DFT results

compound & system & functional & remark & stable charge across the gap of In0.5Ga0.5As [e] \\
\hline
near-interface V_As plus S for Al$_{2}$O$_{3}$ on As-terminated In$_{0.5}$Ga$_{0.5}$As(001) & 1.1 Å below the upper Al$_{2}$O$_{3}$/As-terminated In$_{0.5}$Ga$_{0.5}$As(001) interface (interface 1), in the In$_{0.5}$Ga$_{0.5}$As & HISS & one site in one model; shallow levels aren't counted & 1 \\